Calculated properties

r2SCAN+U run on Ba2GdCu3O7 in Pmmm finished: bulk modulus = 121 GPa [expt.: bulk modulus 155 GPa (powder, oxygen-deficient O7-δ, high-pressure X-ray diffraction)]
r2SCAN, against HSE06's band edges run on monoclinic ZnBe2Se3 in Cc, substitutional Sb on the Se site (Sb_Se) finished: defect's acceptor level, above the valence-band top = 1.42 eV, defect's deepest level, from the nearer band edge = 1.42 eV
r2SCAN+rVV10 run on rhombohedral Pd4Zn in R-3m finished: shear modulus = 61 GPa, Young's modulus = 165 GPa
r2SCAN run on tetragonal Cu2AlBSe4 in I-4 finished: density = 5.20 g/cm³, energy above competing phases = 35 meV/atom, cohesive energy = 3.92 eV/atom